DFT results

Crystal	Space group	Theory	Remark	Result
CoLaSr₂O₅	P2₁/m, #11	r2SCAN+U	-	maximum local magnetic moment 2.91 Bohr magnetons; magnetization 0.00 T; ferromagnetic stabilization energy relative to the lowest competing magnetic order -147 meV per magnetic atom
AgNbLa₂	P4/nmm, #129	r2SCAN	the magnetic order is undecided	maximum local magnetic moment 0.33 Bohr magnetons; magnetization 0.06 T; magnitude of the spin polarization at the Fermi level 3 %; ferromagnetic stabilization energy relative to the lowest competing magnetic order 0.0 meV per magnetic atom